First-principles data

| Compound | Case | Method | Remark | Shift of the onset of the O K-edge absorption (relative to the same atom without the defect) [eV] | Shift of the centroid of the O K-edge absorption (relative to the same atom without the defect) [eV] |
|---|---|---|---|---|---|
| amorphous InGaZnO4 (cooled at 270 K/ps) | O atom (of a hydroxyl; neighbours Zn at 1.86 Å (which has 3 O), Zn at 1.96 Å (5 O); H at 0.983 Å; 0.98 Å from the defect) at interstitial H (charge +1; as a hydroxyl; nearest metals Zn at 2.3 Å, Zn at 2.4 Å, Ga at 2.5 Å, Ga at 2.8 Å and In at 3.2 Å) | LAK with a full core hole on r2SCAN geometries | such values missed their lab check; a learned potential made the glass | 1.57 | 0.34 |